Q: What does PET-OMAD-S (machine-learned potential) give for Zr7TaSi8 [No. 8]?
A: The heat of formation is -0.97 eV per atom.

Task: estimate the AM05 result for Pd3Au2Ga2 [No. 12] (remark: doubtful: it includes the strain energy of another functional's geometry).
Answer: heat of formation -0.40 eV per atom

Task: estimate the PET-OMat-S+D3(BJ) (machine-learned potential) result for Mg2SnBeSe4 [No. 12].
Answer: heat of formation -0.73 eV per atom

Task: estimate the DFT-r2SCAN result for Mo2CoAl3 [R-3m].
Answer: heat of formation -0.34 eV per atom

Q: What does MS-PBEl give for OsNiF6 [No. 148]?
A: The heat of formation is -1.54 eV per atom.

Q: What does DFT-PBEsol give for Sr2Ca2Mg2P2BiSb [Cm]?
A: The heat of formation is -0.97 eV per atom.

Task: estimate the PET-OMat-S (machine-learned potential) result for C4H6N10 [P21/c] (remark: doubtful: it includes the strain energy of another functional's geometry).
Answer: heat of formation -0.03 eV per atom

Q: What does r2SCAN+rVV10 give for InSb4Te7 [No. 164]?
A: The heat of formation is -0.17 eV per atom.

Task: estimate the r2SCAN+rVV10 result for NbSnPtSe6 [No. 146].
Answer: heat of formation -0.53 eV per atom

Q: What does DFT-r2SCAN give for Y6CP2S3 [No. 12]?
A: The heat of formation is -1.96 eV per atom.

Task: estimate the RPA@r2SCAN result for AlAg5Zn2 [No. 139].
Answer: heat of formation -0.04 eV per atom

Task: estimate the rev-vdW-DF2 result for AsS2 [No. 164].
Answer: heat of formation -0.09 eV per atom

Task: estimate the rev-vdW-DF2 result for W2Pt2S3Se5 [Pm].
Answer: heat of formation -0.43 eV per atom

Task: estimate the PET-OMat-S (machine-learned potential) result for Mn2N [P63/mmc].
Answer: heat of formation -0.36 eV per atom

Task: estimate the LAK result for Ga3N2Sb [R3] (remark: doubtful: it includes the strain energy of another functional's geometry).
Answer: heat of formation -0.09 eV per atom

Q: What does BEEF-vdW give for TiPt2Ni [No. 139]?
A: The heat of formation is -0.73 eV per atom.

Q: What does DFT-HSE06 give for ZrAu3S4 [No. 215] (remark: doubtful: it includes the strain energy of another functional's geometry)?
A: The heat of formation is -0.43 eV per atom.

Task: estimate the SevenNet-0 (machine-learned potential) result for Ta2Co2AlP [I-42d].
Answer: heat of formation -0.45 eV per atom

Q: What does PBE+U give for NaNi2BiF8 [No. 97]?
A: The heat of formation is -2.54 eV per atom.

Q: What does WC give for WMoRuNi [No. 25] (remark: doubtful: it includes the strain energy of another functional's geometry)?
A: The heat of formation is 0.04 eV per atom.

Task: estimate the BLYP result for ordered Mg0.8Hg0.2Se [No. 166] (remark: doubtful: it includes the strain energy of another functional's geometry).
Answer: heat of formation -1.08 eV per atom

Q: What does r2SCAN+rVV10 give for Sc3Cu4 [I4/mmm] (remark: doubtful: it includes the strain energy of another functional's geometry)?
A: The heat of formation is -0.19 eV per atom.

Task: estimate the PBEsol+D3(BJ) result for Mg2SiGeP2As2 [No. 1] (P1 configuration, 58% heteroatomic pairs) (remark: doubtful: it includes the strain energy of another functional's geometry).
Answer: heat of formation -0.26 eV per atom

Task: estimate the PET-MAD-S 1.6 (machine-learned potential) result for HfSn3S6Te2 [No. 156] (remark: doubtful: it includes the strain energy of another functional's geometry).
Answer: heat of formation -0.66 eV per atom

Q: What does DFT (LDA) give for BaSrZn2Sn2 [No. 164] (remark: doubtful: it includes the strain energy of another functional's geometry)?
A: The heat of formation is -0.53 eV per atom.

Task: estimate the DFT-PBEsol result for MgCoAl4O8 [No. 216].
Answer: heat of formation -2.72 eV per atom

Q: What does PET-OMat-S (machine-learned potential) give for Mn5Ga2Sn [No. 119] (remark: not the ground state)?
A: The heat of formation is -0.01 eV per atom.

Q: What does r2SCAN+rVV10 give for Ni2BrCl3 [P-1] (P-1 order with 50% unlike pairs)?
A: The heat of formation is -0.70 eV per atom.

Task: estimate the DFT (LDA) result for In3GaP3Bi [Cm] (remark: doubtful: it includes the strain energy of another functional's geometry).
Answer: heat of formation -0.09 eV per atom

Q: What does MS-B86bl give for Ge4SPoTe2 [Fmm2] (remark: doubtful: it includes the strain energy of another functional's geometry)?
A: The heat of formation is -0.02 eV per atom.

Q: What does DFT (LDA) give for KInCl3 [R3]?
A: The heat of formation is -1.57 eV per atom.

Q: What does DFT-PBEsol give for CuHfF6 [R-3]?
A: The heat of formation is -2.90 eV per atom.